Calculated properties

We ran r2SCAN meta-GGA on TiMo5 (space group Cmmm) and found that its elastic Debye temperature θ<sub>D</sub> is 455.4 K.
When TaWSi<sub>4</sub> (space group P4/nmm) is calculated with r2SCAN meta-GGA, the E<sub>f</sub> is -0.34 eV/atom.
We ran HSE06 hybrid DFT on WTiTa<sub>2</sub>O<sub>8</sub> (space group Cm) (on the lattice of WTiV2O8) and found that its theoretical band gap E<sub>g</sub> is 0.00 eV.
When BiNi<sub>2</sub>GaO<sub>6</sub> (space group R3) is calculated with HSEsol, the theoretical band gap E<sub>g</sub> is 1.11 eV.
We ran DFT (PBEsol) on Cu<sub>5</sub>SnPb (space group P4/mmm) and found that its electronic density of states near the Fermi level (within about 0.2 eV) is 0.319 states/eV per atom.
We ran r²SCAN+D4 on Cd2Zn2STe3 (space group R3m) and found that its theoretical minimum direct energy gap is 0.489 eV.
We ran HSE06 hybrid DFT on Sc2OsAg (space group P4/mmm) (remark: doubtful: it includes the strain energy of another functional's geometry) and found that its E<sub>f</sub> is -0.52 eV/atom.
When SnC<sub>2</sub>N<sub>2</sub>Se<sub>2</sub> (space group P-1) (on the lattice of SnC2N2S2) is calculated with HLE16 (remark: doubtful), the electron effective mass m* is 0.82 m₀.